Compound & Symmetry & System & Functional & Remark & Change in relaxed work of separation per Mo atom (bulk-to-surface segregation energy, negative if embrittling) [eV] & Change in relaxed work of separation ΔW_sep/W_sep,0 relative to the pure crystal [%] & Relaxed work of separation W_sep (both surfaces combined) [J/m²] \\
\hline
TiN & Fm-3m & brittle cleavage along a (100) sheet of Mo solutes occupying Ti lattice sites, 1 Mo per 4 primitive 2D cells (2.79 nm⁻²), neutral cell, cleavage plane between layers 2.12 Å apart, both faces expose Ti and N & RPBE on rescaled r2SCAN geometries & not checked against measurements & -0.07 & -1.6 & 2.01 \\